DFT results

[DFT-r2SCAN] Hf2GeSiO8 (C2), neutral Hf vacancy (site 2 of 2), 24-atom cell: mean outward relaxation of the nearest neighbours around the defect = 0.137 Å, maximum displacement of a host atom from its unrelaxed position = 0.278 Å